With DFT-PBEsol, we obtain for Ag2BaGe2 [#139] a ρab (phonon-limited, 300 K) of 19.77 μΩ-cm, a c-axis resistivity due to electron-phonon scattering at 300 K of 9.952 μΩ-cm, a dimensionless electron–phonon coupling λel-ph of 0.365 and an electronic mean free path at T = 300 K of 10.26 nm.